First-principles data

1. FeMnCsS<sub>3</sub> (space group C222<sub>1</sub>): GGA-PBE ρ 3.49 g/cc, energy relative to the most stable decomposition products -27 meV/atom, E<sub>coh</sub> per atom 3.97 eV per atom
2. Mo<sub>11</sub>K<sub>5</sub>O<sub>31</sub> (space group Amm2): r²SCAN ρ 4.93 g/cc, energy relative to the most stable decomposition products 16 meV/atom, E<sub>coh</sub> per atom 5.46 eV per atom, density of states at the Fermi level 0.24 per eV per atom
3. antiperovskite SnCa<sub>3</sub>O (space group Pm-3m): r²SCAN ρ 3.79 g/cc, energy relative to the most stable decomposition products -60 meV/atom, E<sub>coh</sub> per atom 4.28 eV per atom
4. PtK<sub>2</sub> (space group Fm-3m): r2SCAN+rVV10 ρ 4.35 g/cc, E<sub>coh</sub> per atom 2.61 eV per atom
5. ReWB<sub>8</sub> (space group P-6m2): r²SCAN ρ 9.33 g/cc, energy relative to the most stable decomposition products 43 meV/atom, E<sub>coh</sub> per atom 6.72 eV per atom, density of states at the Fermi level 0.15 per eV per atom
6. BiSr<sub>2</sub>I<sub>2</sub> (space group R-3m): r2SCAN+D3 ρ 5.01 g/cc, energy relative to the most stable decomposition products 116 meV/atom, density of states at the Fermi level 0.35 per eV per atom
7. TiLu<sub>2</sub>O<sub>5</sub> (space group C2/m): r²SCAN ρ 8.08 g/cc, energy relative to the most stable decomposition products 24 meV/atom, E<sub>coh</sub> per atom 7.12 eV per atom
8. NiAs-type CoS: r²SCAN ρ 5.78 g/cc, energy relative to the most stable decomposition products 139 meV/atom, E<sub>coh</sub> per atom 4.21 eV per atom, density of states at the Fermi level 0.52 per eV per atom [measured: density 5.45 g/cm³ (sulfur-rich CoS1+x, x = 0.04-0.13), cohesive energy 4.1 eV per atom]
9. CsSb (space group P2<sub>1</sub>2<sub>1</sub>2<sub>1</sub>): r2SCAN+rVV10 ρ 4.57 g/cc, energy relative to the most stable decomposition products -36 meV/atom, E<sub>coh</sub> per atom 2.41 eV per atom [measured: density 4.58 g/cm³ (X-ray)]
10. La<sub>2</sub>K<sub>3</sub>Sb<sub>3</sub> (space group Cmcm): r2SCAN+rVV10 ρ 3.74 g/cc, energy relative to the most stable decomposition products 223 meV/atom, E<sub>coh</sub> per atom 3.26 eV per atom
11. Li<sub>6</sub>AsI<sub>3</sub> (space group P6<sub>3</sub>mc): r2SCAN+D4 ρ 3.23 g/cc
12. PBrF<sub>4</sub> (space group Cmcm): r2SCAN+D4 ρ 2.83 g/cc, energy relative to the most stable decomposition products 40 meV/atom
13. CuSr<sub>2</sub>H<sub>6</sub> (space group P-3m1): r²SCAN ρ 4.07 g/cc, E<sub>coh</sub> per atom 2.74 eV per atom, density of states at the Fermi level 0.20 per eV per atom
14. PbI2 (space group R-3): r2SCAN+rVV10 ρ 5.82 g/cc, energy relative to the most stable decomposition products 39 meV/atom, E<sub>coh</sub> per atom 2.70 eV per atom [measured: PbI2 (P-3m1): cohesive energy 140.5 kcal/mol, or 2.031 eV per atom (298 K); PbI2 (hexagonal, P-3m1): density 6160 kg/m³ (298 K)]
15. PtMnO<sub>3</sub> (space group R-3): r²SCAN ρ 8.74 g/cc, energy relative to the most stable decomposition products 238 meV/atom, E<sub>coh</sub> per atom 4.65 eV per atom
16. VFe<sub>2</sub>O<sub>5</sub>F (space group Cc): r2SCAN+U ρ 4.63 g/cc, energy relative to the most stable decomposition products 56 meV/atom
17. MnTlNaI<sub>4</sub> (space group I-4): r²SCAN ρ 3.91 g/cc, energy relative to the most stable decomposition products 73 meV/atom, E<sub>coh</sub> per atom 2.55 eV per atom
18. FeCsSiO<sub>4</sub> (space group P6<sub>3</sub>): r2SCAN+U+rVV10 ρ 3.94 g/cc, energy relative to the most stable decomposition products 13 meV/atom
19. VFeO<sub>4</sub> (space group Cmcm): PBE+U ρ 3.80 g/cc [measured: VFeO4 (P-1): density 3650 kg/m³]
20. BaCo<sub>2</sub>P<sub>2</sub>O<sub>8</sub> (space group R-3): r2SCAN+U ρ 4.66 g/cc
21. Al<sub>4</sub>CuEu<sub>2</sub>Ge<sub>2</sub> (space group I4/mmm): r²SCAN ρ 5.75 g/cc, energy relative to the most stable decomposition products 12 meV/atom, E<sub>coh</sub> per atom 3.87 eV per atom, density of states at the Fermi level 0.34 per eV per atom
22. CsGdAlCl7 (space group R-3): r²SCAN ρ 2.60 g/cc, energy relative to the most stable decomposition products 50 meV/atom, E<sub>coh</sub> per atom 3.98 eV per atom
23. EuZr(BO3)2 (space group P63/m): r²SCAN ρ 4.89 g/cc, energy relative to the most stable decomposition products 3 meV/atom, E<sub>coh</sub> per atom 6.86 eV per atom
24. SrMnSbAs (space group I4/mmm): r²SCAN ρ 5.48 g/cc, E<sub>coh</sub> per atom 3.49 eV per atom, density of states at the Fermi level 0.123 per eV per atom